| formula | symmetry | system | functional | remark | result |
|---|---|---|---|---|---|
| hexagonal La2O3 | P-3m1 | Cr on La's site, net spin 2 μB at charge +1 and 3 μB at charge 0 | DFT-HSE06 | such barriers missed their lab check, and real ones can be far lower | Marcus barrier for electron capture in charge state +1 0.08 eV |
| zinc-blende cadmium telluride | - | Pd$_\text{Cd}$, net spin 3 μB at charge +1 and 2 μB at charge 0 | DFT-r2SCAN | such barriers missed their lab check, and real ones can be far lower | Marcus barrier for electron capture in charge state +1 1.27 eV; classical hole-capture energy barrier from the crossing of the configuration-coordinate curves, initial charge 0 0.00 eV; Marcus activation energy for hole capture by the defect in charge state 0 0.00 eV |
| alpha-quartz silica | P3$_{2}$21 | C$_\text{Si}$–v$_\text{O}$ complex, net spin 0 μB at charge +2 and 1 μB at charge +1, in a metastable form at charge +2 | DFT-r2SCAN | one charge is never the lowest (negative U); the carrier changes its orbital on the way; one vibration describes it poorly; such barriers missed their lab check, and real ones can be far lower | Marcus barrier for electron capture in charge state +2 0.42 eV; classical hole-capture energy barrier from the crossing of the configuration-coordinate curves, initial charge +1 0.00 eV; Marcus activation energy for hole capture by the defect in charge state +1 0.01 eV |
| zinc-blende gallium arsenide | - | Sb$_\text{Ga}$, net spin 0 μB at charge +2 and 1 μB at charge +1 | DD-r2SCAN | such barriers missed their lab check, and real ones can be far lower | Marcus barrier for electron capture in charge state +2 0.28 eV; classical hole-capture energy barrier from the crossing of the configuration-coordinate curves, initial charge +1 0.43 eV; Marcus activation energy for hole capture by the defect in charge state +1 0.38 eV |
| diamond cubic Si | Fd-3m | Sb on Si's site next to Te on Si's site, net spin 1 μB at charge +2 and 0 μB at charge +1 | HISS | it has rearranged away from the named sites; the pair isn't bound at some charges; other motions may carry the capture; one vibration describes it poorly; such barriers missed their lab check, and real ones can be far lower | Marcus barrier for electron capture in charge state +2 0.12 eV |
| corundum (alumina) | - | Li$_\text{Al}$, net spin 1 μB at charge -1 and 0 μB at charge -2 | DFT-HSE06 | the carrier changes its orbital on the way; such barriers missed their lab check, and real ones can be far lower | Marcus activation energy for hole capture by the defect in charge state -2 0.01 eV |
| zinc-blende indium phosphide | - | Na$_\text{In}$, net spin 0 μB at charge 0 and 1 μB at charge -1 | HISS | the spin is unsure; one vibration describes it poorly; from an extrapolated curve; such barriers missed their lab check, and real ones can be far lower | Marcus barrier for electron capture in charge state 0 0.01 eV; classical hole-capture energy barrier from the crossing of the configuration-coordinate curves, initial charge -1 0.68 eV; Marcus activation energy for hole capture by the defect in charge state -1 0.26 eV |
| ordered Hf$_{0.5}$Zr$_{0.5}$O$_{2}$ | Pc | Cr$_\text{Hf}$, net spin 1 μB at charge +1 and 2 μB at charge 0 | DD-r2SCAN | the host also self-traps holes; such barriers missed their lab check, and real ones can be far lower | Marcus activation energy for hole capture by the defect in charge state 0 0.00 eV |